DFT results

Within PBEsol, CuSnZnMnSe4 (#5) is found to have a density of states within about 0.4 eV of the Fermi energy of 0.237 states/eV per atom, a DOS spin polarization near EF of -2.64 % and a largest single-site spin moment (m_max) of 3.968 Bohr magnetons.
Neutral antisite aluminum on the titanium sublattice in HfTiAl2 (#123) (32 atoms/cell) was studied in r2SCAN+SOC, where its density of states within about 0.4 eV of the Fermi energy equals 0.679 states/eV per atom.
A neutral Zn vacancy in ScCo4Zn (F-43m) (24-atom cell) was studied in HSE06, where its density of states within about 0.4 eV of the Fermi energy equals 0.380 states/eV per atom, its DOS spin polarization near EF equals -12.30 %, its net magnetic moment of the simulation cell (spin only) equals 25.76 Bohr magnetons and its largest single-site spin moment (m_max) equals 1.971 Bohr magnetons.
La3Ni8Sn (#8) was studied in LDA, where its density of states within about 0.4 eV of the Fermi energy equals 0.775 states/eV per atom.
Within r2SCAN, barium-site strontium in BaAu4Bi (#216) (Sr doping level: 25%) is found to have a density of states within about 0.4 eV of the Fermi energy of 0.307 states/eV per atom.
Ruthenium-site nickel in RuCo6 (#166) (Ni doping level: 25%) was studied in PBEsol, where its density of states within about 0.4 eV of the Fermi energy equals 1.249 states/eV per atom, its DOS spin polarization near EF equals -42.47 %, its net magnetic moment of the simulation cell (spin only) equals 37.99 Bohr magnetons and its largest single-site spin moment (m_max) equals 1.681 Bohr magnetons.
Copper-site nickel in CsCu4S3 (#123) (substitution level 1/16) was studied in PBEsol, where its density of states within about 0.4 eV of the Fermi energy equals 0.518 states/eV per atom, its DOS spin polarization near EF equals -2.21 %, its net magnetic moment of the simulation cell (spin only) equals 0.571 Bohr magnetons and its largest single-site spin moment (m_max) equals 0.261 Bohr magnetons.
Ti3FeAl3Si2 (P31m) was studied in BEEF-vdW, where its density of states within about 0.4 eV of the Fermi energy equals 0.755 states/eV per atom.
Within r2SCAN+rVV10, a neutral selenium vacancy defect (site 2 of 8) in NbWMo2Se8 (#8) (24 atoms/cell) (remark: doubtful: the cells may differ in a second way, such as a distortion that only some of them made, so their differences needn't come from the stated change) is found to have a density of states within about 0.4 eV of the Fermi energy of 0.322 states/eV per atom.
Within r2SCAN, TiGe2 (Pnma) is found to have a density of states within about 0.4 eV of the Fermi energy of 0.311 states/eV per atom.
Within MS0, gallium-site tin (next to 6 Mg and 3 Sc) in MgScGa (#157) (substitution level 1/9) is found to have a density of states within about 0.4 eV of the Fermi energy of 0.509 states/eV per atom.
Zn2WCu12 (#12) was studied in PBEsol, where its density of states within about 0.4 eV of the Fermi energy equals 0.455 states/eV per atom, its DOS spin polarization near EF equals -0.28 %, its largest single-site spin moment (m_max) equals 0.245 Bohr magnetons and its energy of mixing ΔE_mix (reference states: WCu4 and ZnCu4, both in space group R-3m) equals 92.58 meV per atom.
A neutral B vacancy (site 2 of 3) in CrB2 (P63/mmc) (48-atom cell) was studied in HSE06, where its density of states within about 0.4 eV of the Fermi energy equals 0.277 states/eV per atom.
A neutral oxygen interstitial in W3Mo (#123) (32 atoms/cell) was studied in PBEsol, where its density of states within about 0.4 eV of the Fermi energy equals 0.534 states/eV per atom.
In4AlAs3Sb2 (#160) was studied in PBEsol, where its density of states within about 0.4 eV of the Fermi energy equals 0.063 states/eV per atom.
RuIrCo (#107) was studied in PBEsol, where its density of states within about 0.4 eV of the Fermi energy equals 1.222 states/eV per atom, its DOS spin polarization near EF equals -4.02 % and its largest single-site spin moment (m_max) equals 1.047 Bohr magnetons.
Within r2SCAN, Zn substituting for Ga in Cu2MnGaSe4 (I-42m) (1 in 4) is found to have a density of states within about 0.4 eV of the Fermi energy of 0.367 states/eV per atom, a DOS spin polarization near EF of 65.05 %, a net magnetic moment of the simulation cell (spin only) of 15 Bohr magnetons and a largest single-site spin moment (m_max) of 4.095 Bohr magnetons.
WTi5C4Si2 (#156) was studied in TM, where its density of states within about 0.4 eV of the Fermi energy equals 0.305 states/eV per atom.
Sulfur-site arsenic in AgCu2GaS4 (#121) (substitution level 1/16) was studied in SOGGA11, where its density of states within about 0.4 eV of the Fermi energy equals 0.597 states/eV per atom.
Within PBEsol, a neutral hydrogen interstitial in Ba4Mg5La (#123) (40 atoms/cell) is found to have a density of states within about 0.4 eV of the Fermi energy of 0.963 states/eV per atom.
Within PBEsol, neutral antisite palladium on the silver sublattice in CaPd2Ag4 (#139) (28 atoms/cell) is found to have a density of states within about 0.4 eV of the Fermi energy of 0.367 states/eV per atom.
Within r2SCAN, neutral antisite barium on the indium sublattice in BaInO3 (#221) (35 atoms/cell) is found to have a density of states within about 0.4 eV of the Fermi energy of 0.605 states/eV per atom.
Within vdW-DF3-opt2, Ga4NP2As (#156) is found to have a density of states within about 0.4 eV of the Fermi energy of 0.065 states/eV per atom.
Within PBEsol, Ta3V3CrGa (#146) is found to have a density of states within about 0.4 eV of the Fermi energy of 0.998 states/eV per atom, an isotropic shear modulus μ (Hill approximation) of 82.84 GPa, a Young's modulus (Voigt–Reuss–Hill average) of 218.6 GPa, a maximum zone-centre vibrational frequency of the computational cell of 326.2 cm^-1, an energy of mixing ΔE_mix (reference states: V6CrGa and Ta6CrGa, both in space group Pm-3) of 28.96 meV per atom and a Voigt-Reuss-Hill Poisson ratio ν_VRH of 0.319.